VN (vanadium mononitride) (space group P-6m2), vacancy-mediated Ni diffusion, N-site substitutional–vacancy pair, vacancy also on the N site by PBEsol on r2SCAN geometries (remark: not checked against measurements) → solute–vacancy binding enthalpy at 0 K (positive when the pair is bound) 0.75 eV
TiSi (space group Pnma), Cu migration by the vacancy mechanism, on Si's site, paired with a vacancy of Si, axes b < c < a by r2SCAN meta-GGA (remark: not checked against measurements) → solute–vacancy binding enthalpy at 0 K (positive when the pair is bound) -0.03 eV
RuSi (space group Pm-3m), Nb migration by the vacancy mechanism, on Si's site, paired with a vacancy of Si by PBEsol on r2SCAN geometries (remark: not checked against measurements; may not be converged with the cell's size) → solute–vacancy binding enthalpy at 0 K (positive when the pair is bound) 0.32 eV
Ti2N (space group P42/mnm), Zn migration by the vacancy mechanism, on Ti's site, paired with a vacancy of Ti by PBEsol on r2SCAN geometries (remark: not checked against measurements) → solute–vacancy binding enthalpy at 0 K (positive when the pair is bound) 0.29 eV
ZrB2 (zirconium diboride) (space group P6/mmm), vacancy-mediated Na diffusion, Zr-site substitutional–vacancy pair, vacancy also on the Zr site by RPBE on r2SCAN geometries (remark: not checked against measurements; may not be converged with the cell's size; a lower, disordered structure isn't counted) → solute–vacancy binding enthalpy at 0 K (positive when the pair is bound) -0.44 eV
WC (tungsten carbide) (space group P-6m2), vacancy-mediated Ga diffusion, W-site substitutional–vacancy pair, vacancy also on the W site by optB86b-vdW on r2SCAN geometries (remark: not checked against measurements) → solute–vacancy binding enthalpy at 0 K (positive when the pair is bound) 0.66 eV
OsAl (space group Pm-3m), vacancy-mediated Rh diffusion, Al-site substitutional–vacancy pair, vacancy also on the Al site by r2SCAN meta-GGA (remark: not checked against measurements; a lower, disordered structure isn't counted; in the lowest pair an atom of Os has filled the Al vacancy and left its own site empty) → solute–vacancy binding enthalpy at 0 K (positive when the pair is bound) 0.90 eV
Mo3Si (space group Pm-3n), In migration by the vacancy mechanism, on Mo's site, paired with a vacancy of Mo by PBEsol on r2SCAN geometries (remark: not checked against measurements) → solute–vacancy binding enthalpy at 0 K (positive when the pair is bound) 1.68 eV
TaC (space group Fm-3m), Ir migration by the vacancy mechanism, on Ta's site, paired with a vacancy of Ta by PBEsol on r2SCAN geometries (remark: not checked against measurements) → solute–vacancy binding enthalpy at 0 K (positive when the pair is bound) 0.38 eV
NbB2 (niobium diboride) (space group P6/mmm), vacancy-mediated Ir diffusion, Nb-site substitutional–vacancy pair, vacancy also on the Nb site by r2SCAN meta-GGA (remark: not checked against measurements; the ideal crystal is unstable in this method) → solute–vacancy binding enthalpy at 0 K (positive when the pair is bound) 0.21 eV
MoN (molybdenum mononitride) (space group Pnma), vacancy-mediated Zn diffusion, on the Mo site, paired with a V_Mo, axes b < c < a by RPBE on r2SCAN geometries (remark: not checked against measurements; the perfect host can distort, which makes this less sure; a structure wasn't relaxed in its final electronic state) → solute–vacancy binding enthalpy at 0 K (positive when the pair is bound) 0.41 eV
Nb4N3 (space group I4/mmm), vacancy-mediated Mo diffusion, Nb-site substitutional–vacancy pair, vacancy also on the Nb site by optB86b-vdW on r2SCAN geometries (remark: not checked against measurements) → solute–vacancy binding enthalpy at 0 K (positive when the pair is bound) 0.00 eV